Computed values

Crystal	Space group	System	Theory	Remark	Result
Ir2I5Br	Cm, no. 8	-	LDA	-	formation energy -0.5 eV per atom
TaTi2	Cmmm, no. 65	-	r2SCAN	-	density of states within about 0.2 eV of the Fermi level 1.982 states/eV per atom
Be2Si2P3As	P1, no. 1	ordered P1 structure with 58% unlike-atom pairs	PBEsol+D3(BJ)	doubtful: it includes the strain energy of another functional's geometry	energy relative to the C2 order 38.37 meV/atom
La2LuNiAl3Ge2	Amm2, no. 38	uniaxially strained by +1% along [010]	MACE-MPA-0 (machine-learned potential)	-	energy relative to the unstrained cell 0.266 meV/atom; uniaxial stress, positive in tension 0.400 GPa
LiAgAlInS4	I-4, no. 82	under +0.75% shear between [001] and [100]	HSE06	doubtful	hole mass (harmonic mean over directions) 1.482 m_e
AuCuBi2O2Se2	P-4m2	-	TM	-	volume 18 Å³ per atom
RhCo6Pt	P-6m2, no. 187	-	PET-OMat-S (machine-learned potential)	-	lowest optical phonon at the zone centre (negative if imaginary) 93.66 cm⁻¹
Na5CuN2	I4/mmm, no. 139	-	r2SCAN	-	density of states within about 0.2 eV of the Fermi level 0.379 states/eV per atom
CsCuF6	R-3, no. 148	+1.5% biaxial strain parallel to (10-10)	PBEsol	-	volume 16 Å³ per atom
HgAl2Po4	I-4, no. 82	+2% biaxial strain parallel to (001)	PET-MAD-S 1.6+D3(BJ) (machine-learned potential)	-	volume 35 Å³ per atom
TaW2SnS8	P3m1, no. 156	+3% strain along [11-20], no Poisson relaxation	rev-vdW-DF2	-	density of states within about 0.4 eV of the Fermi level 0.230 states/eV per atom; energy relative to the unstrained cell 9.613 meV/atom; uniaxial stress, positive in tension 5.345 GPa
SiN	Pnnm, no. 58	-	evGW0@r2SCAN	-	calculated smallest direct gap 3.964 eV